Simulation summary

compound, symmetry, case, method, remark, "P_min (q = +1, E_F at VBM), lowest principal value of the elastic dipole tensor P_ij (P > 0 for expansion) [eV]", "intermediate principal value of the elastic dipole tensor (positive = expansive) for charge state +1, Fermi level at the VBM [eV]", largest principal value of the elastic dipole tensor in charge state +1 with the Fermi level at the VBM (positive for lattice expansion) [eV]
4H-silicon carbide, P6_3mc, "complex formed by a vacancy on the Si sublattice and a Sb substitutional on Si, lowest-energy state along the hop path", r²SCAN, a rival form or path lies close; the supercell may bias an open shell's anisotropy; not checked against measurements, -17.4, 0.0, 12.6